DFT results

HSE run on Ti4CuGaN2 in P-6m2, Mn_Cu center, 1 of 4 replaced finished: density of states within about 0.4 eV of the Fermi level = 0.346 states/eV per atom, spin polarisation near the Fermi level = -0.40 %, net spin moment of the cell = 3.693 μB, largest spin moment on one atom = 4.356 μB
r²SCAN run on LaCu2GeSi in I4mm, V_Si^{×} center, simulation box of 25 atoms finished: mean outward shift of the defect site's first shell of neighbours = 0.168 Å, largest shift of a host atom = 0.238 Å
r²SCAN run on GaBiTe2(10-10) surface in R-3m, 6.3 Å thick film finished: work function = 4.31 eV
PET-MAD-S 1.6+D3(BJ) (machine-learned potential) run on NaAlPo2 in I4/mcm finished: bulk modulus = 24 GPa
GGA-PBEsol run on Ba3Nb2TiO9 in P-3m1 finished: formation energy = -3.11 eV/atom
GGA-PBEsol run on Pd3AgTe(010) surface in P21/m, 7.1 Å thick film finished: surface energy = 1.01 J/m2
PET-OMAD-S (machine-learned potential) run on HfZr5NbN7 in R3m, V_N^{×} center (site 3 of 7), 42-atom supercell, elemental reference states finished: formation energy = 2.09 eV
r2SCAN+D3(BJ)-ATM run on AsSe2, neutral As vacancy in a sheet, 30-atom cell finished: work function = 5.38 eV
r2SCAN+SOC run on L10 AuCu(101) surface in P4/mmm, 19.9 Å thick film finished: density of states within about 0.2 eV of the Fermi level = 0.281 states/eV per atom
OFR2 run on VCoGe in F-43m, neutral vanadium antisite on the Co site, 24-atom supercell, elemental reference states (remark: doubtful: it includes the strain energy of another functional's geometry) finished: formation energy = 3.63 eV
PET-OMat-S (machine-learned potential) run on BaRuAs in P4/nmm finished: volume = 29.7 Å³/atom
LDA run on InAl2NAs2 in I-4m2, V_As^{×} center, simulation box of 30 atoms finished: net spin moment of the cell = 0.968 μB, largest spin moment on one atom = 0.210 μB
vdW-DF3-opt1 run on Ta2W3Mo2, (10-11) film, thickness: approx. 11 Å, indexing: ordered cell, substitution: Nb for outermost Ta finished: work function = 4.00 eV
PET-OMat-S (machine-learned potential) run on TiMo2Si2Ge4 in C2 finished: formation energy = -0.29 eV/atom
HSE run on PtV2Te6, Vac_Te^{×} center (next to 1 Pt and 2 V) in a sheet, simulation box of 27 atoms finished: density of states within about 0.4 eV of the Fermi level = 0.186 states/eV per atom, spin polarisation near the Fermi level = 9.48 %, largest spin moment on one atom = 2.069 μB
rVV10 run on ZrTi3Se8 in R-3m, sheet, 1 layer finished: work function = 5.45 eV
HSE run on Fr2PdBr6(111) surface in Fm-3m, 6.2 Å thick film finished: calculated band gap = 2.21 eV
HSE run on Hf3RhCo2(101) surface in P4/mmm, 11.9 Å thick film finished: work function = 3.80 eV
r2SCAN+SOC run on InGaSb2 in Pmc21, Sn_In center, 1 of 8 replaced (remark: doubtful: it includes the strain energy of another functional's geometry) finished: substitution energy = 0.87 eV
HSE run on TaRh, (001) film, about 11 Å thick ({0001} on the underlying hexagonal axes), with Co for the outermost Rh finished: work function = 4.38 eV
HSE run on InAlN2 in Pmn21, N_i^{×} center, simulation box of 32 atoms finished: calculated widest gap near the Fermi level = 1.483 eV, calculated gap between filled and empty levels = 1.483 eV, net spin moment of the cell = 1 μB, largest spin moment on one atom = 0.425 μB; vs lab value: Al0.5In0.5N (alloy, wurtzite, P63mc): optical gap 2.56 eV (film, sputtered on sapphire, degenerate n-type 10^20-10^21 cm-3, Burstein-Moss shifted)
r2SCAN+rVV10 run on orthorhombic copper metagermanate, Cr_Ge center, 1 of 6 replaced (remark: not the ground state) finished: lattice constant a = 8.171 Å, lattice constant b = 2.946 Å, lattice constant c = 4.816 Å, mean distance from the doped site to its 4 nearest neighbours = 1.781 Å, change in volume per atom = -0.476 %
HSE12+SOC run on CaPtAs in Pmc21, Ba substituting for Ca (next to 4 As and 6 Pt), 1 in 8 finished: calculated widest gap near the Fermi level = 0.358 eV, calculated gap between filled and empty levels = 0.358 eV; vs lab value: undoped CaPtAs (I41md): band gap 0 eV (a metal, no gap)
r²SCAN run on Sc4BiAs2 in P21/m, Sn substituting for Bi, 1 in 4 finished: density of states within about 0.4 eV of the Fermi level = 0.585 states/eV per atom
GGA-PBEsol run on Pd2Cu3 in C2/m, Au_Pd center, 1 of 12 replaced finished: substitution energy = 0.10 eV
HSE run on Cd2Zn3Te5 in Cm finished: lattice constant a = 14.81 Å, lattice constant b = 4.448 Å, lattice constant c = 10.93 Å
BEEF-vdW run on MgMoO4 in Cmcm, neutral Mg vacancy, 36-atom cell, from the pure elements (remark: doubtful: it includes the strain energy of another functional's geometry) finished: formation energy = 9.72 eV
PBEsol+U run on Ni2V2O7 in C2/m finished: largest spin moment on one atom = 1.697 μB
GGA-PBEsol run on Rh2Ni3, (001) film, ≈13-Å-thick layer, film plane {110} in the underlying cubic frame, outermost Ni exchanged for Co finished: work function = 4.50 eV
SOGGA11 run on Ca2CrTaO6 in C2/m, neutral Ca vacancy, 40-atom cell (remark: not the ground state) finished: net spin moment of the cell = 10 μB, largest spin moment on one atom = 2.320 μB
HSE run on AgSn4 in Ccce finished: formation energy = 0.12 eV/atom
optB88-vdW run on Ta4W3Ir in Pmmm (remark: doubtful: it includes the strain energy of another functional's geometry) finished: formation energy = -0.25 eV/atom